Simulation summary

With r²SCAN+rVV10, we obtain for C9H7NaO7 (P-1, No. 2) a B0 of 26 GPa.

With DFT (r2SCAN), we obtain for Sc4Rh2Pd (R-3m, No. 166) a reflection dip wavelength λ_dip of 410 nm and a reflectance at the dip of 35 %.

Calculations on Rb2KNa3Br6 (C2/m, No. 12) with r²SCAN+rVV10 yield a ΔEf of -1.87 eV/atom.

Calculations on C4H3NO4S4 (P2_1/c, No. 14) with r²SCAN+rVV10 yield a ΔEf of -0.36 eV/atom.

With r²SCAN + SOC, we obtain for CsRbThCl6 (P-31c) a SOC-induced valence-band spin splitting of 0.00 meV, a valence-band spin-splitting coefficient α of 0.00 eV Å, a conduction-band spin splitting of 0.00 meV and a coefficient α of the linear-in-k spin splitting in the conduction band of 0.00 eV Å.

With r²SCAN+rVV10, we obtain for C20H14ClNO3 (P-1, No. 2) a volume per atom of 9.8 A^3/atom.

With hybrid DFT (HSE06), we obtain for BiFeO3 (Pm, No. 6) a theoretical band-gap energy of 3.08 eV.

With DFT (r2SCAN), we obtain for CaMoN2 (P6_3/mmc, No. 194) a conduction-band effective mass of 0.54 m_0.

With DFT (r2SCAN), we obtain for Li7CuSi2 (Pnma) (remark: metallic, and in good metals electrons carry most of the heat) a ratio of bulk modulus to shear modulus of 1.70, a longitudinal sound velocity vL of 6.03 km s⁻¹, a shear wave velocity of 3.46 km s⁻¹, a mean sound velocity vm of 3.84 km s⁻¹, a θ_Debye of 464 K and a κph,min of 1.2 W/mK.

Calculations on FeTi3V2(PO4)6 (R3, No. 146) with r²SCAN+U yield a P–O nearest-neighbor distance of 1.48 Å, a Ti–O nearest-neighbor distance of 1.86 Å, a Fe–O nearest-neighbor distance of 2.01 Å and a V–O nearest-neighbor distance of 2.15 Å.

Calculations on BaCo(SeO3)2 (Pnma, No. 62) with r²SCAN+U yield a ΔE to next VB (same spin) of 0.00 eV.

With DFT (r2SCAN), we obtain for Ba2Mg4In3Sn (P-4m2, No. 115) a Fermi-level DOS including spin-orbit effects of 0.52 per eV per atom.